HISS gives Pd on Cd's site in zinc-blende CdTe (F-43m) (net spin 3 μB at charge +1 and 2 μB at charge 0) (remark: such values missed their lab check) a relaxation energy in charge state +1, from the equilibrium geometry of charge state 0 of 0.21 eV, a Huang-Rhys parameter for charge state +1, from the relaxed geometry of charge state 0 of 24, a ħΩ (charge +1, +1/0 configuration coordinate) of 8 meV, a relaxation energy in charge state 0, from the equilibrium geometry of charge state +1 of 0.24 eV, a Huang-Rhys parameter for charge state 0, from the relaxed geometry of charge state +1 of 26 and a ħΩ (charge 0, +1/0 configuration coordinate) of 8 meV.